Computed values

Q: What does HSE06 hybrid DFT give for substitutional Cd on the Sn site in rutile stannic oxide (minimum-energy configuration at every charge state) (remark: not checked against measurements)?
A: The relaxation volume (charge 0) is 4.0 Å³.

Task: estimate the DD-PBE0 result for V_O defect in amorphous In-Ga-Mg oxide, In/Ga/Mg = 1/1/1 (per-site values, averaged) (remark: a learned potential made the glass; not checked against measurements).
Answer: lowest single-hop barrier (charge +2, the vacancy moves) 0.65 eV

Q: What does LAK on r²SCAN geometries give for an O atom (bonded to 1 In, 1 Ga and 2 Zn; 3.19 Å from the defect) at two interstitial H from a split H2 (charge 0; as one H on metal and a hydroxyl; the metals nearest to either H are In at 1.7 Å, Zn at 2.4 Å, Zn at 2.4 Å, In at 2.8 Å and Zn at 3.4 Å) in low-density a-InGaZnO4 (ρ = 4.75 g/cm³) (remark: such values missed their lab check; a learned potential made the glass; the structure isn't a minimum in HSE06)?
A: The quadrupole coupling C_Q of ¹⁷O is -3.26 MHz.

Q: What does r²SCAN+rVV10 give for a bilayer of GaSe-type In2SSe (S-In-In-Se from the bottom) on InSe with its upper layer shifted 5/6 of the cell's long diagonal from AbbA AccA stacking (sites lettered from the bottom, anions in capitals, strained to a common lattice, AbbA BaaB is at 1/3) (remark: not checked against measurements)?
A: The energy relative to AbbA BaaB stacking is 58.25 meV per unit cell, the interlayer spacing between the facing atomic planes is 3.503 Å and the electrostatic potential step (vacuum above minus below) is 173.5 mV.

Q: What does PBEsol ΔSCF on r²SCAN geometries give for a Hf atom (bonded to 5 O at 2.01 to 2.20 Å and 1 Ti at 3.43 Å; 2.5 Å from the defect's centre; 2.8 Å into the orthorhombic Hf0.5Zr0.5O2 from the electrode's outer plane that the polarization points away from) at an O vacancy (1.4 Å outside the electrode's outer plane that the polarization points away from) in a stack of TiN(111)/orthorhombic Hf0.5Zr0.5O2/TiN(111) stack (remark: atoms' shifts narrowly missed their lab check; one small model of the interface; the stack's own moments are left out; a final state screened by an electron from the metal, up to 1 eV under the poorly screened one; the oxide's binding energies are probably too high)?
A: The difference of the Hf 4f binding energy from that of gaseous HfF4 (the solid's counted from the Fermi level, and the gas's from the vacuum level) is -8.86 eV.

Q: What does r2SCAN meta-GGA give for S on Ge's site at the 30° Shockley partial in germanium (Ge) (Fd-3m, #227) (Burgers vector 1/6⟨112⟩, line along ⟨110⟩, glide plane (111), core structure: glide set, with its core atoms paired along the line, one defect per 16.1 Å of line) (remark: this method missed its lab check in Si)?
A: The binding energy to the dislocation (positive if they attract, Fermi level at mid-gap, charge 0 at the core and +1 in the bulk) is 1.16 eV and the binding energy to the dislocation (positive if they attract, charge 0) is 1.30 eV.

Task: estimate the transition-state theory with Eckart tunneling on ωB97M-V//ωB97X-D3(BJ) result for the gas-phase oxygen transfer Ir(Me-amd)(CO)2 + N2O → IrO(Me-amd)(CO)2 + N2 (Me-amd: N,N'-dimethylacetamidinate) (remark: this method missed its lab check on rates; spin-contaminated; a far lower saddle may exist).
Answer: log10 of the reaction probability per collision (100 °C, high-pressure limit) -26.8, log10 of the reaction probability per collision (200 °C, high-pressure limit) -22.1, log10 of the reaction probability per collision (300 °C, high-pressure limit) -18.9 and log10 of the reaction probability per collision (400 °C, high-pressure limit) -16.7

Task: estimate the ωB97X-D3(BJ) result for the gas-phase protolysis NiCp(NO) + CH3OH → Ni(CH3O)(NO) + CpH (remark: spin-contaminated).
Answer: Ni-O distance (new bond in the first product) 1.70 Å, Ni-O Mayer bond order (new bond in the first product) 0.99 and Hirshfeld charge on the Ni in the first product 0.29 e

Q: What does DLPNO-CCSD(T)/CBS//B3LYP-D4 plus ωB97M-V/SMD solvation with no outer waters and a literature proton hydration energy give for the aqueous equilibrium [Ru(C2O4)(H2O)4] ⇌ [Ru(C2O4)(OH)(H2O)3]⁻ + H⁺ (ligand, in any protonation state: oxalate) (remark: the same calculation in ωB97M-V/SMD missed its lab check; the method's mean absolute error on like measurements is 4.4 log units)?
A: The pKa at 25 °C is 13.8.

Task: estimate the LAK ΔSCF on r²SCAN geometries result for a Zr atom (bonded to 6 O at 2.04 to 2.21 Å; bonded to the added O; 3.1 Å into the monoclinic ZrO2(010) from the electrode's outer plane) at interstitial O (4.3 Å into the monoclinic ZrO2(010) from the electrode's outer plane) in a stack of TiN(001)/m-ZrO2(010)/TiN(001) stack with 5.5 extra O atoms per nm² (remark: atoms' shifts narrowly missed their lab check; one small model of the interface; includes a wider rearrangement of the stack; a final state screened by an electron from the metal, up to 1 eV under the poorly screened one; the oxide's binding energies are probably too high).
Answer: difference of the Zr 3d binding energy from that of gaseous ZrF4 (the solid's counted from the Fermi level, and the gas's from the vacuum level) -9.06 eV

Task: estimate the rev-vdW-DF2//r²SCAN+rVV10 result for the ligand transfer F* + Si(CH3)3(NMe2) → NMe2* + SiF(CH3)3, which hands NMe2 to a top Sc atom (originally bonded to 5 F) on ScF3(100) (5-fold-coordinated site) (lateral cell area of 1.62 nm²) (remark: not checked against measurements; the product has a lower form).
Answer: reaction energy (from the separated reactants to the separated products) 0.77 eV and desorption energy of the gaseous product 1.05 eV

Task: estimate the PBEsol ΔSCF on r²SCAN+rVV10 geometries result for a surface O atom (bonded to Hf, and to W of the adsorbate; 2.6 Å below the adsorbate-free surface's top heavy atom) beside intact adsorbed WF6 on amorphous HfO2 with a surface fluorine density of 6.7 nm⁻² (surface concentration Γ = 0.84 nm⁻²) (remark: its lab check passed, but had no case like this; one small patch, and a learned potential made the glass; the surface is metastable, as it has a lower form; a bond of the surface opens).
Answer: core-level O 1s binding energy (from the vacuum level of the adsorbate-free surface, calibrated to one measured line) 536.66 eV and core-level O 1s binding-energy shift (relative to the substrate's own line) 0.88 eV

Task: estimate the r²SCAN+rVV10 result for the reaction O-H* + BCl3 + pyridine → O-BCl2* + pyridine·HCl (first ligand exchange) on α-cristobalite SiO2(101) with 4.9 single silanols per nm² (1.63 nm² cell) (remark: the saddle covers only a later part of the step).
Answer: Hirshfeld charge of the reacting N atom (at the transition state) 0.00 e

Task: estimate the r²SCAN molecular dynamics result for the recoil ejection of SiH from the surface of 4H-SiC(0001), with one H on each top Si atom (kick along the outward normal to the group SiH as a whole, which has 3 Si-C bonds to the surface and whose Si lies 1.49 Å below the highest atom, 0.98 nm² cell at 0 K) (remark: not checked against measurements).
Answer: outward kinetic energy left to the SiH once it has escaped (estimated after a recoil of 13.21 eV) 0.53 eV and outward kinetic energy left to the SiH once it has escaped (estimated after a recoil of 14.67 eV) 2.29 eV

Q: What does RPBE give for Nb solute at the (11-22)[1-100] symmetrical tilt grain boundary in hcp Ru (one solute per 0.95 nm² of boundary area) (remark: only its sign in r2SCAN was checked against measurements)?
A: The Rice-Wang change in the work of separation per solute atom (negative if embrittling) (solute at its most stable site on either fracture surface) is 0.01 eV.

Q: What does HSE06 hybrid DFT give for Fe on Ga's site next to interstitial Li in wurtzite GaN (P63mc) (in its lowest form at each charge) (remark: not checked against measurements)?
A: The relaxation volume (charge +1, Fermi level at the valence band top) is 5.9 Å³, the relaxation volume (charge +1, Fermi level at the conduction band bottom) is 12.0 Å³, the slope of the formation energy with tensile biaxial strain in the (001) plane (charge +1, Fermi level at the valence band top) is -146 meV/%, the slope of the formation energy with tensile strain under uniaxial stress along [100] (charge +1, Fermi level at the valence band top, minimum over orientations) is -51 meV/% and the slope of the formation energy with tensile strain under uniaxial stress along [100] (charge +1, Fermi level at the valence band top, maximum over orientations) is -47 meV/%.

Q: What does HSE06 on r²SCAN geometries give for a Ga atom (bonded to 4 O; to 5 O without the defect; 2.26 Å from the defect) at an O vacancy (charge +2; the missing O was bonded to 1 In and 3 Ga; nearest metals In at 2.0 Å, Ga at 2.3 Å, Ga at 2.3 Å, Ga at 2.6 Å and Ga at 3.4 Å) in amorphous In-Ga-Zn oxide (In:Ga:Zn = 1:2:1) (remark: such values missed their lab check; a learned potential made the glass; includes a lasting rearrangement of the glass)?
A: The quadrupole coupling C_Q of ⁷¹Ga is 17.0 MHz.

Q: What does HSE06 hybrid DFT give for Cl on O's site next to N on O's site in monoclinic ZrO2 (P21/c) (charge +1, spin 1/2, on the O site with 3 Zr at a mean 2.09 Å and the O site with 3 Zr at a mean 2.09 Å, about C1 symmetry, nucleus: Cl with 3 Zr at 2.42 to 2.63 Å and 3 O at 2.65 to 2.71 Å, part of the defect, 2.8 Å from the atom with the most spin) (remark: this charge is never the stable one; the isotropic part lacks core polarization; in a test radical the isotropic part was over 25% off the all-electron value)?
A: The isotropic ³⁵Cl hyperfine coupling a is -0.19 MHz and the axial ³⁵Cl hyperfine coupling b (A∥ = a + 2b) is 0.62 MHz.

Task: estimate the r²SCAN+rVV10 result for Pca2₁ ZrO2 with Sc on 6.25% and W on 3.12% of the cation sites (zero stress, single Zr29Sc2WO64 SQS, homogeneous polarization switching via the tetragonal phase) (remark: this method missed its lab check; real films switch at far lower fields).
Answer: intrinsic coercive field from the path's steepest slope (forward) 9.4 MV/cm and intrinsic coercive field from the path's steepest slope (backward) 10.0 MV/cm

Q: What does rev-vdW-DF2//r²SCAN+rVV10 give for the reaction HfCp(NMe2)3 → Hf(C5H5)(NMe2)2* + NMe2* (dissociative adsorption) on bare Si(100), with buckled dimers (p(2×2)) (1.18 nm² cell) (remark: not checked against measurements)?
A: The adsorption energy before reaction (negative if bound) is -1.93 eV.

Task: estimate the HSE06 (relaxed in HSE06) result for interstitial O in amorphous In-Ga-Zn oxide (In:Ga:Zn = 10:1:1) (mean over sites) (remark: a learned potential made the glass; not checked against measurements; it may sooner change its charge at most sites; a lower hop is often missed).
Answer: lowest single-hop barrier (charge 0, the O-O bond passes to another pair of O) 1.47 eV

Q: What does rev-vdW-DF2 give for a supported Pd_3 cluster on 1L PtSe2 (1T polytype) (lowest-energy structure found, unreacted with the surface) (remark: the same calculation in r2SCAN+rVV10 missed its lab check; a much lower form may have been missed; rests on an intact structure that is metastable against reacting with the surface; the heaped form may be barely stable, or a saddle)?
A: The binding energy per atom against isolated adatoms (positive if bound) is 0.21 eV, the energy to detach one atom as an isolated adatom is 0.46 eV, the energy per atom relative to the bulk metal is 1.35 eV and the binding energy per atom against free atoms (positive if bound) is 2.67 eV.

Q: What does HSE06 on r²SCAN geometries give for a 3C-SiC crystal (F-43m) with 1.5×10²¹ vanadium atoms per cubic centimeter incorporated on 3.12% of its carbon sites (ordered doping, neutral 3m-symmetry centers, lattice parameters constrained to undoped r2SCAN values, excluding spin-orbit coupling) (remark: not checked against measurements)?
A: The calculated band gap of the undoped host is 2.223 eV and the calculated gap between the doped cell's filled and empty bands (at the sampled k-points) is 0.606 eV.

Task: estimate the PBEsol on HSE06 geometries result for a Si–H defect pair (Si_In–H_i) in indium(III) phosphide (InP) (defect charge +1, electron spin 1/2, point symmetry close to C_3v) (remark: this charge is never the stable one).
Answer: net spin on all the H atoms 0.14 electrons, net spin on all the In atoms 0.12 electrons, net spin on all the P atoms 0.52 electrons and net spin on all the Si atoms 0.22 electrons

Task: estimate the RPBE on rescaled r²SCAN geometries result for a free-standing 1.65 nm diameter [100] nanowire of NbAs (I41md) (42 atoms per repeat, as Nb21As21) (remark: this method missed its lab check on elements' work functions; partly reconstructed from the ideal cut).
Answer: work function 3.87 eV

Task: estimate the r2SCAN meta-GGA result for an O atom (bonded to 2 In, 1 Ga and 1 Zn at 1.85 to 2.34 Å) in amorphous In-Ga-Zn-O (In:Ga:Zn = 1:4:1) (undefected host, quenched structure no. 5) (remark: such values missed their lab check; a learned potential made the glass).
Answer: quadrupole coupling C_Q of ¹⁷O 3.62 MHz and field-gradient asymmetry η 0.89

Q: What does binary-encounter-Bethe (BEB) theory on G0W0 levels//ωB97X-D3(BJ) give for gaseous Ni(CO)2 (name: dicarbonylnickel) (remark: not checked against measurements)?
A: The total electron-impact ionization cross section at 50 eV is 9.26 Å², the total electron-impact ionization cross section at 70 eV is 10.4 Å², the total electron-impact ionization cross section at 100 eV is 10.8 Å², the total electron-impact ionization cross section at 200 eV is 9.83 Å², the total electron-impact ionization cross section at 500 eV is 6.63 Å² and the total electron-impact ionization cross section at 1000 eV is 4.29 Å².

Q: What does rev-vdW-DF2 give for solid Dy(C9H19O4Si2)3(py) (C9H19O4Si2 has SMILES C[Si](C)(C)OC(=O)C=C([O-])O[Si](C)(C)C) (molecular crystal, space group C2/c, 4 formula units per primitive cell) (remark: this method missed its lab check on differences between like compounds; the crystal wasn't fully relaxed; this functional's sublimation energies depend on the pseudopotentials)?
A: The static sublimation energy (no vibrations) is 210.4 kJ/mol, the sublimation enthalpy at 298 K (estimated as the static energy minus 2RT) is 205.4 kJ/mol, the energy to separate the crystal into unrelaxed molecules is 231.5 kJ/mol and the energy change of a free molecule on relaxing from its shape in the crystal is -21.1 kJ/mol.

Task: estimate the r2SCAN meta-GGA result for a Zr–vacancy defect pair (Zr_Y–V_Y) in bixbyite yttria (charge -2, on the Y site with 6 O at 2.28 Å and the Y site with 6 O at 2.25 to 2.33 Å, atom: O with 1 Zr at 2.08 Å and 2 Y at 2.18 to 2.19 Å, 2.1 Å from the defect).
Answer: Bader charge of O (ground state) -1.39 e and change in the Bader charge of O (from the perfect crystal) 0.08 e

Task: estimate the r²SCAN on HSE06 geometries result for Pt on Ti's site in rutile TiO2 (P42/mnm) (charge +2, spin 1, about C1 symmetry, nucleus: Ti with 6 O at 1.81 to 2.14 Å, 2.14 Å from the atom with the most spin, mean of 2 alike).
Answer: net spin on the atom (in its Voronoi cell) -0.014 electrons

Q: What does HSE06 hybrid DFT give for an Al–Ti defect pair (Al_Hf–Ti_Hf) in ordered Hf0.5Zr0.5O2 (Pc, #7) (polar orthorhombic phase, Hf and Zr in alternate (001) planes, charge 0, spin 1/2, about C1 symmetry, nucleus: Al with 6 O at 1.87 to 2.02 Å, part of the defect, 1.87 Å from the atom with the most spin) (remark: a lower, rearranged state exists; the isotropic part lacks core polarization)?
A: The principal ²⁷Al hyperfine value (smallest in size) is -28.6 MHz, the principal ²⁷Al hyperfine value (middle in size) is -32.1 MHz and the principal ²⁷Al hyperfine value (largest in size) is -32.4 MHz.

Q: What does r²SCAN+rVV10//rev-vdW-DF2 give for SiH3SiH2SiH2 adsorbed on Si-terminated Mo3Si(110) precovered with 3.0 CO per nm² (1.35 nm² cell) (remark: the same calculation in rev-vdW-DF2 missed its lab check on clean surfaces; an adsorbate has partly split)?
A: The change in adsorption energy from the clean surface (positive if weaker) is 0.07 eV.